| Formula | Symmetry | Functional | Direct optical absorption onset E_onset at 1 μm⁻¹ [eV] | Theoretical optical absorption onset relative to Eg [eV] | Direct optical absorption onset E_onset at 10 μm⁻¹ [eV] | α_dir(589 nm) [per μm] | Photovoltaic efficiency limit of a 0.5 μm film from direct optical transitions [%] |
|---|---|---|---|---|---|---|---|
| CaRe2O8 | P-3m1 | r2SCAN+rVV10 shifted to the HSE06 gap | 5.52 | 0.06 | 5.61 | 0.00 | 0.0 |